Calculated properties

the metathesis reaction GaHF2 + AlH3 → GaH2F + AlH2F in the gas phase was studied in PW6B95-D3(BJ)//ωB97X-D3(BJ) (remark: not checked against measurements), where its reaction enthalpy at 298 K equals -99.9 kJ/mol. Within r2SCAN-D4//ωB97X-D3(BJ), the gas-phase conversion of SiH3N(CH3)2 to CH3N(CH3)SiH2SiCl3 via silylation by Si2Cl6 with release of SiHCl3 (remark: not checked against measurements) is found to have a reaction enthalpy at 298 K of -11.9 kJ/mol. Within PW6B95-D3(BJ)//ωB97X-D3(BJ), the gas-phase ligand exchange RuH3F2 + SiH4 → RuH4F + SiH3F (remark: not checked against measurements) is found to have a reaction enthalpy at 298 K of -122.0 kJ/mol. MoCl4 + GeH3 → MoCl3 + GeH3Cl (abstraction, gas phase) was studied in r2SCAN-D4//ωB97X-D3(BJ) (remark: the same calculation in ωB97M-V missed its lab check on transition metals' reaction enthalpies), where its reaction enthalpy at 298 K equals -50.1 kJ/mol. the gas-phase addition Mo((CH3)3CN)2Cl2 + BH3 → MoH(BH2NC(CH3)3)((CH3)3CN)Cl2 was studied in PW6B95-D3(BJ)//ωB97X-D3(BJ) (remark: not checked against measurements; a species has a lower, rearranged form), where its reaction enthalpy at 298 K equals -97.5 kJ/mol. Within PBE0-D3(BJ)//ωB97X-D3(BJ), the gas-phase formation of NbCl2I3 and HCl from NbCl3I2 and HI by protonolysis (remark: the same calculation in ωB97M-V missed its lab check on transition metals' reaction enthalpies) is found to have a reaction enthalpy at 298 K of 1.7 kJ/mol. the formation of CH3GeH2Si(CH3)2CH3 from Si(CH3)4 and GeH2 via gas-phase insertion was studied in PW6B95-D3(BJ)//ωB97X-D3(BJ), where its reaction enthalpy at 298 K equals -149.4 kJ/mol. the gas-phase formation of Ir(CH3S)F5 and HF from IrF6 and CH3SH by protonolysis was studied in PW6B95-D3(BJ)//ωB97X-D3(BJ) (remark: the same calculation in ωB97M-V missed its lab check on transition metals' reaction enthalpies; spin-contaminated; a ground state's spin is unsure; strong spin-orbit coupling is left out), where its reaction enthalpy at 298 K equals -121.2 kJ/mol. Within PBE0-D3(BJ)//ωB97X-D3(BJ), the gas-phase ligand exchange AlH(CH3)2 + SiH(CH3)3 → AlH2(CH3) + Si(CH3)4 (remark: not checked against measurements) is found to have a reaction enthalpy at 298 K of -1.8 kJ/mol. Within r2SCAN-D4//ωB97X-D3(BJ), the gas-phase ligand exchange CoCl2 + SiH2I2 → CoClI + SiH2ClI (remark: not checked against measurements) is found to have a reaction enthalpy at 298 K of -30.5 kJ/mol. Within CCSD(T)//PBE0-D3(BJ), the gas-phase reaction Ti(C6H6)2 → Ti(C6H6) + C6H6 (remark: not checked against measurements; the program warned about an electronic state; a ground state's spin is unsure) is found to have a reaction enthalpy at 298 K of 355.3 kJ/mol. the gas-phase abstraction reaction between Ru(CH2CHCHCH2)(PhEt) and NH2 yielding Ru(cyclo[C(CHCH3)CHCHCHCHCH])(CH2CHCHCH2) plus NH3 (PhEt: ethylbenzene) was studied in r2SCAN-D4//ωB97X-D3(BJ) (remark: the same calculation in ωB97M-V missed its lab check on transition metals' reaction enthalpies), where its reaction enthalpy at 298 K equals -80.7 kJ/mol. Within ωB97M-V//ωB97X-D3(BJ), the metathesis reaction WH2(O)F2 + BH3 → WH3(O)F + BH2F in the gas phase (remark: not checked against measurements) is found to have a reaction enthalpy at 298 K of -59.3 kJ/mol, a Gibbs energy of reaction at 100 °C and 1 bar of -64.3 kJ/mol, a Gibbs energy of reaction at 200 °C and 1 bar of -65.4 kJ/mol, a Gibbs energy of reaction at 300 °C and 1 bar of -66.5 kJ/mol and a Gibbs energy of reaction at 400 °C and 1 bar of -67.4 kJ/mol. the gas-phase protolysis AlH(CH3CH(CH3)O)(CH3) + H2 → AlH2(CH3CH(CH3)O) + CH4 was studied in PBE0-D3(BJ)//ωB97X-D3(BJ), where its reaction enthalpy at 298 K equals -10.6 kJ/mol. Within PW6B95-D3(BJ)//ωB97X-D3(BJ), the formation of CoH(CH2CHCH2)(OH)(CO)2 from Co(CH2CHCH2)(CO)2 and H2O by gas-phase oxidative addition (remark: the same calculation in ωB97M-V missed its lab check on transition metals' reaction enthalpies; a species has a lower, rearranged form; the path may end in a higher isomer of the product) is found to have a reaction enthalpy at 298 K of 81.1 kJ/mol. the gas-phase protolysis Pt(CH3)3Cp + HI → Pt(CH3)3I + CpH was studied in PW6B95-D3(BJ)//ωB97X-D3(BJ) (remark: the same calculation in ωB97M-V missed its lab check on transition metals' reaction enthalpies), where its reaction enthalpy at 298 K equals 9.3 kJ/mol. Within PBE0-D3(BJ)//ωB97X-D3(BJ), ReF6 + (CH3)3CNH2 → Re((CH3)3CNH)F5 + HF (protonolysis, gas phase) (remark: the same calculation in ωB97M-V missed its lab check on transition metals' reaction enthalpies; strong spin-orbit coupling is left out) is found to have a reaction enthalpy at 298 K of -60.2 kJ/mol. Within PBE0-D3(BJ)//ωB97X-D3(BJ), the gas-phase OA reaction Rh(C2H4)2(acac) + PH3 ⟶ RhH(C2H4)2(acac)(PH2) (acac: acetylacetonate) (remark: the same calculation in ωB97M-V missed its lab check on transition metals' reaction enthalpies) is found to have a reaction enthalpy at 298 K of 19.6 kJ/mol. the gas-phase abstraction reaction of Br atoms with In(CH3)3 to give In(CH2)(CH3)2 and HBr was studied in r2SCAN-D4//ωB97X-D3(BJ), where its reaction enthalpy at 298 K equals 36.5 kJ/mol. the gas-phase ligand exchange SiH(N(CH3)2)3 + Zn(C2H5)2 → SiH(CH2CH3)(N(CH3)2)2 + Zn(N(CH3)2)(C2H5) was studied in PBE0-D3(BJ)//ωB97X-D3(BJ) (remark: not checked against measurements), where its reaction enthalpy at 298 K equals 29.4 kJ/mol. Within PW6B95-D3(BJ)//ωB97X-D3(BJ), the gas-phase protolysis NbCp(CO)4 + HCOOH → Nb(HCOO)(CO)4 + CpH (remark: the same calculation in ωB97M-V missed its lab check on transition metals' reaction enthalpies) is found to have a reaction enthalpy at 298 K of 100.6 kJ/mol. the gas-phase reaction Zn(C2H5)2 → Zn(C2H5) + C2H5 was studied in r2SCAN-D4//PBE0-D3(BJ) (remark: not checked against measurements), where its reaction enthalpy at 298 K equals 250.3 kJ/mol. the gas-phase oxidative addition Mo(EtCp)2 + CH3OH → MoH(CH3O)(EtCp)2 was studied in PW6B95-D3(BJ)//ωB97X-D3(BJ) (remark: the same calculation in ωB97M-V missed its lab check on transition metals' reaction enthalpies), where its reaction enthalpy at 298 K equals -109.1 kJ/mol. Within CCSD(T)//ωB97X-D3(BJ), the metathesis reaction SnHCl + AlH3 → SnH2 + AlH2Cl in the gas phase (remark: not checked against measurements) is found to have a reaction enthalpy at 298 K of -29.5 kJ/mol. Within r2SCAN-D4//ωB97X-D3(BJ), the gas-phase protolysis SiH2Cl2 + PH3 → PH2SiHCl2 + H2 is found to have a reaction enthalpy at 298 K of -17.4 kJ/mol. the metathesis reaction NiCl2 + Al(C2H5)3 → Ni(C2H5)Cl + Al(C2H5)2Cl in the gas phase was studied in CCSD(T)//ωB97X-D3(BJ) (remark: not checked against measurements; a large T1 diagnostic), where its reaction enthalpy at 298 K equals -88.9 kJ/mol. the gas-phase formation of Ga(C2H5)2(PH2) and C2H6 from Ga(C2H5)3 and PH3 by protonolysis was studied in r2SCAN-D4//ωB97X-D3(BJ), where its reaction enthalpy at 298 K equals -74.8 kJ/mol. the gas-phase abstraction Rh(EtCp)(CO)2 + F → Rh(cyclo[C(CHCH3)CHCHCHCH])(CO)2 + HF was studied in PW6B95-D3(BJ)//ωB97X-D3(BJ) (remark: the same calculation in ωB97M-V missed its lab check on transition metals' reaction enthalpies), where its reaction enthalpy at 298 K equals -201.7 kJ/mol. the gas-phase protolysis ReCl5 + CH3OH → Re(CH3O)Cl4 + HCl was studied in PBE0-D3(BJ)//ωB97X-D3(BJ) (remark: the same calculation in ωB97M-V missed its lab check on transition metals' reaction enthalpies; strong spin-orbit coupling is left out), where its reaction enthalpy at 298 K equals -22.0 kJ/mol. the metathesis reaction Ni(CH2CHCH2)2 + GeH4 → NiH(CH2CHCH2) + GeH3CH2CHCH2 in the gas phase was studied in r2SCAN-D4//ωB97X-D3(BJ) (remark: not checked against measurements), where its reaction enthalpy at 298 K equals 174.2 kJ/mol. the gas-phase formation of MoO(CH3O)3Cl and HCl from MoO(CH3O)2Cl2 and CH3OH by protonolysis was studied in CCSD(T)//ωB97X-D3(BJ) (remark: the same calculation in ωB97M-V missed its lab check on transition metals' reaction enthalpies), where its reaction enthalpy at 298 K equals 16.6 kJ/mol. the gas-phase oxidative addition Ir(CH2CHCH2)(CO)2 + HI → IrH(CH2CHCH2)I(CO)2 was studied in CCSD(T)//ωB97X-D3(BJ) (remark: the same calculation in ωB97M-V missed its lab check on transition metals' reaction enthalpies; the path may end in a higher isomer of the product), where its reaction enthalpy at 298 K equals -119.4 kJ/mol.